We ran ωB97M-V/SMD//B3LYP-D4 on the aqueous cleavage of the Si-O bond of Si(CH3)2-O in the ring Si(CH3)2O(SiH2O)2 (a cluster model of a low-k organosilicate) by F⁻ (3 further explicit waters, etchant at 1 mol/L, associative path) (remark: this method missed its lab check) and found that its Gibbs energy barrier at 25 °C (largest rise from the reactants or any minimum reached first) is 64.2 kJ/mol, its log10 of the Eyring rate per bond in s⁻¹ (25 °C, 1 mol/L of etchant) is 1.5 and its log10 of the second-order Eyring rate constant per bond in L mol⁻¹ s⁻¹ (25 °C, dilute limit) is 1.5.
When the aqueous-phase attack of H2O on the oxide of SiGe (modeled by the SiF3-OGe(OH)3 cluster) with rupture of the Si–O bond (3 additional explicit water molecules, pure water, associative mechanism) is calculated with ωB97M-V/SMD//B3LYP-D4 (remark: this method missed its lab check), the Gibbs energy barrier at 25 °C (largest rise from the reactants or any minimum reached first) is 26.6 kJ/mol and the log10 of the Eyring rate per bond in s⁻¹ (25 °C, in pure water) is 8.1.
When the aqueous cleavage of the In-O bond of In(OH)2(H2O)-OZn(OH)(H2O)2 (a cluster model of an oxide of In, Ga, Zn or Sn, such as IGZO or ITO) by oxalic acid (3 further explicit waters, etchant at 1 mol/L, an alternative to the lowest path found, a path on which the metal first binds the new group) is calculated with LC-ωPBE-D3(BJ)/SMD//B3LYP-D4 (remark: this method missed its lab check; the metal has fewer neighbors than in many solids, so may react far more easily than its film; the metal may hold too few waters; ωB97M-V's barriers on metals are below measured ones; forms with a further bridge, which can be much lower, were left out), the Gibbs energy barrier at 25 °C (largest rise from the reactants or any minimum reached first) is 43.2 kJ/mol.
We ran ωB97M-V/C-PCM//B3LYP-D4 on the aqueous cleavage of the Si-H bond of Si(OSiH3)(SiH3)(OH)-H (a cluster model of silicon with oxygen) by OH⁻ (1 M etchant, 3 more waters treated explicitly, associative channel, distinct from the lowest-lying path found) (remark: this method missed its lab check) and found that its Gibbs energy barrier at 25 °C (largest rise from the reactants or any minimum reached first) is 40.0 kJ/mol.
When the aqueous Si-Si bond oxidation reaction Si(OH)3-SiH3 + H2O2 (cluster model of silicon) (no further explicit waters, etchant at 1 mol/L, an alternative to the lowest path found, one-step oxidation) is calculated with ωB97M-V/C-PCM//B3LYP-D4 (remark: this method missed its lab check; a closed shell was kept, though an open one is lower; probably too high, as this functional overestimates saddles with a long O-O bond), the Gibbs energy barrier at 25 °C (largest rise from the reactants or any minimum reached first) is 158.4 kJ/mol.
When aqueous-phase HF2⁻-induced scission of the silicon–nitrogen bond in SiH3-NHSiH3 (a cluster representing hydrogen-rich nitride or polysilazane) (associative pathway, 3 additional explicit waters, etchant concentration 1 mol/L) is calculated with ωB97M-V/C-PCM//B3LYP-D4 (remark: this method missed its lab check; ωB97M-V's Si-N barriers are far below those from measured etch rates), the Gibbs energy barrier at 25 °C (largest rise from the reactants or any minimum reached first) is 54.4 kJ/mol and the log10 of the Eyring rate per bond in s⁻¹ (25 °C, 1 mol/L of etchant) is 3.3.
When Si-O bond breaking by OH⁻(aq) in SiO2 modeled as a Si(OH)3-OSi(OH)3 cluster (1 M etchant, 3 more waters treated explicitly, associative channel, distinct from the lowest-lying path found) is calculated with r2SCAN-D4/SMD//B3LYP-D4 (remark: this method missed its lab check), the Gibbs energy barrier at 25 °C (largest rise from the reactants or any minimum reached first) is 60.3 kJ/mol.
We ran r2SCAN-D4/SMD//B3LYP-D4 on the aqueous cleavage of the Si-N bond of SiCl(OH)2-NHSiH3 (a cluster model of nitride with leftover Cl) by HF with H3O⁺ (with 3 extra water molecules treated explicitly, 1 mol L⁻¹ preassembled etchant, via an associative pathway) (remark: this method missed its lab check; ωB97M-V's Si-N barriers are far below those from measured etch rates) and found that its Gibbs energy barrier at 25 °C (largest rise from the reactants or any minimum reached first) is 45.8 kJ/mol and its log10 of the Eyring rate per bond in s⁻¹ (25 °C, 1 mol/L of preassociated etchant) is 4.8.
We ran LC-ωPBE-D3(BJ)/SMD//B3LYP-D4 on the aqueous oxidation of the Si-Ge bond of SiH2(OH)-Ge(GeH3)3 (a cluster model of SiGe) by H2O2 (3 further explicit waters, etchant at 1 mol/L, multistep oxidation) (remark: this method missed its lab check; ωB97M-V's barriers for Ge and SiGe are far above those from measured etch rates) and found that its Gibbs energy barrier at 25 °C (largest rise from the reactants or any minimum reached first) is 105.5 kJ/mol and its log10 of the Eyring rate per bond in s⁻¹ (25 °C, 1 mol/L of etchant) is -5.7.
When the aqueous oxidation of the Si-Si bond of Si(OH)2F-SiH3 (a cluster model of silicon) by HO2⁻ (3 further explicit waters, etchant at 1 mol/L, multistep oxidation) is calculated with ωB97M-V/SMD//B3LYP-D4 (remark: this method missed its lab check), the Gibbs energy barrier at 25 °C (largest rise from the reactants or any minimum reached first) is 37.3 kJ/mol and the log10 of the Eyring rate per bond in s⁻¹ (25 °C, 1 mol/L of etchant) is 6.3.
When SiGe cluster model SiH(GeH3)F-H undergoing Si-H oxidation by H2O2 in water (reactants plus 3 explicit H2O, etchant conc. 1 M, multistep oxidative route) is calculated with LC-ωPBE-D3(BJ)/SMD//B3LYP-D4 (remark: this method missed its lab check), the Gibbs energy barrier at 25 °C (largest rise from the reactants or any minimum reached first) is 123.2 kJ/mol and the log10 of the Eyring rate per bond in s⁻¹ (25 °C, 1 mol/L of etchant) is -8.8.
When the aqueous cleavage of the Si-O bond of Si(CH=CH2)(OH)2-OSiH3 (a cluster model of a low-k film or a silane's monolayer) by HF with H3O⁺ (with 3 extra water molecules treated explicitly, 1 mol L⁻¹ preassembled etchant, via an associative pathway) is calculated with PBE0-D3(BJ)/SMD//B3LYP-D4 (remark: this method missed its lab check), the Gibbs energy barrier at 25 °C (largest rise from the reactants or any minimum reached first) is 66.7 kJ/mol and the log10 of the Eyring rate per bond in s⁻¹ (25 °C, 1 mol/L of preassociated etchant) is 1.1.